First-principles data

rock-salt PbSe in Fm-3m, (001) surface, 6.2 Å film / HSE06 / computed smallest direct gap: 1.958 eV [experiment: bulk PbSe (rocksalt, Fm-3m): smallest direct gap = 0.29 eV (300 K, direct)]
thortveitite-type Cd2As2O7, (110) face, d_slab = 16.4 Å / PBEsol / computed smallest direct gap: 2.081 eV